formula  symmetry  system  theory  remark  result
Bi2 O11 Ti4  C2/c  hole carriers  HSE06 + SOC  -  thermopower at 900 K for a doping level of 1e+18 cm⁻³ 747 uV/K; thermopower at 900 K for a doping level of 1e+19 cm⁻³ 548 uV/K; thermopower at 900 K for a doping level of 1e+20 cm⁻³ 350 uV/K; thermopower at 900 K for a doping level of 1e+21 cm⁻³ 158 uV/K
Ag1 Al2 Cu1 O4  P-6m2  hole carriers  HSE06 + SOC  -  thermopower at 300 K for a doping level of 1e+18 cm⁻³ 764 uV/K; thermopower at 300 K for a doping level of 1e+19 cm⁻³ 566 uV/K; thermopower at 300 K for a doping level of 1e+20 cm⁻³ 369 uV/K; thermopower at 300 K for a doping level of 1e+21 cm⁻³ 178 uV/K
hexagonal WSi2  P6222  at 600 K  DFT (r2SCAN)  -  lattice thermal conductivity κL in the a direction 6.0 W/m·K; lattice contribution to the b-axis thermal conductivity 6.0 W/m·K; κL along c 8.7 W/m·K
half-Heusler NbIrGe  F-43m  -  HSE06 + SOC  -  equilibrium electron-hole pair density of the undoped crystal at 900 K 5.9e+16 cm^-3
Al4 Fe1 Mn3  P4/mmm  -  DFT (r2SCAN)  -  Δa/a0 in percent at a ΔV/V0 of 1% 0.25; percent expansion of the c axis for 1% volume expansion 0.50
Ba2 S7 Si2 Zn1  C2/c  at 300 K  r²SCAN+rVV10  -  κph 2.0 W/m·K; lattice thermal conductivity without isotope scattering 2.0 W/m·K; lattice contribution to the thermal conductivity with 100 nm grains 1.2 W/m·K; phonon thermal diffusivity 1.4 mm²/s; heat capacity at constant volume (Cv) 1.45 MJ/(m³ K); heat-capacity-weighted anharmonic linewidth (% of frequency) 2.3
Ag1 Ga1 Se3 Zn1  Cm  hole carriers  HSE06 + SOC  -  thermopower at 300 K for a doping level of 1e+18 cm⁻³ 573 uV/K; thermopower at 300 K for a doping level of 1e+19 cm⁻³ 375 uV/K; thermopower at 300 K for a doping level of 1e+20 cm⁻³ 178 uV/K; thermopower at 300 K for a doping level of 1e+21 cm⁻³ 31 uV/K
SrAl2(P2O7)2  P-1  at 600 K  DFT (r2SCAN)  -  κph 2.5 W/m·K; lattice thermal conductivity without isotope scattering 2.5 W/m·K; lattice contribution to the thermal conductivity with 100 nm grains 2.4 W/m·K; phonon thermal diffusivity 0.83 mm²/s; heat capacity at constant volume (Cv) 3.07 MJ/(m³ K); heat-capacity-weighted anharmonic linewidth (% of frequency) 3.2
H3 I1 Li1 N1  Cmc21  conduction-band electrons  r²SCAN + SOC  -  thermopower at 300 K for a doping level of 1e+18 cm⁻³ -373 uV/K; thermopower at 300 K for a doping level of 1e+19 cm⁻³ -186 uV/K; thermopower at 300 K for a doping level of 1e+20 cm⁻³ -55 uV/K
Ba1 F8 Mg1 Zn2  P-1  conduction-band electrons  r²SCAN + SOC  -  thermopower at 300 K for a doping level of 1e+18 cm⁻³ -418 uV/K; thermopower at 300 K for a doping level of 1e+19 cm⁻³ -226 uV/K; thermopower at 300 K for a doping level of 1e+20 cm⁻³ -75 uV/K
BaSb  P-62m  at 300 K  r²SCAN+rVV10  -  cubic anharmonic force as a percentage of the harmonic force at classical thermal displacements 22; percentage contribution of four-phonon processes to the scattering of heat-carrying phonons 6; coherences' conductivity κC as a percentage of total lattice thermal conductivity 7
Al1 As1 Ga2 Se3  Cm  -  r²SCAN+rVV10  without LO-TO splitting  highest phonon wavenumber at q = 0 (without LO–TO splitting) 421 cm⁻¹
TiSn(PO4)2  P21/m  at 300 K  DFT (r2SCAN)  -  κph 2.9 W/m·K; lattice thermal conductivity without isotope scattering 2.9 W/m·K; lattice contribution to the thermal conductivity with 100 nm grains 2.3 W/m·K; phonon thermal diffusivity 1.4 mm²/s; heat capacity at constant volume (Cv) 2.04 MJ/(m³ K); heat-capacity-weighted anharmonic linewidth (% of frequency) 2.4
Ga2 S3  Imm2  conduction-band electrons  HSE06 + SOC  -  thermopower at 600 K for a doping level of 1e+18 cm⁻³ -417 uV/K; thermopower at 600 K for a doping level of 1e+19 cm⁻³ -227 uV/K; thermopower at 600 K for a doping level of 1e+20 cm⁻³ -94 uV/K
Ba3 Cu3 O12 Sc4  I4/mcm  -  r²SCAN and HSE06  -  high-frequency dielectric constant 4.22; ionic part of the relative permittivity 18.5; RI 2.06; birefringence magnitude 0.020; below-gap reflectance 0.119; electronic polarizability αe 36.8 Å³ per formula unit
Ca2 O4 Sn1  Imma  -  DFT (r2SCAN)  -  RMS atomic displacement (Ca, a axis, 298 K) 0.080 Å; root mean square displacement (RMSD) of Ca along the crystallographic b axis at 298 K 0.084 Å; Ca c-axis RMS displacement at 298 K 0.080 Å; RMS atomic displacement (Sn, a axis, 298 K) 0.061 Å; root mean square displacement (RMSD) of Sn along the crystallographic b axis at 298 K 0.072 Å; Sn c-axis RMS displacement at 298 K 0.064 Å